Calculated properties

| Crystal | Case | Theory | Remark | ¹⁷O C_Q [MHz] |
|---|---|---|---|---|
| amorphous InGaZnO4 | O atom (bonded to 1 Ga and 2 Zn at 1.80 to 1.95 Å), defect-free, quenched sample 2 | r²SCAN with semicore states | such values missed their lab check; a learned potential made the glass | 4.99 |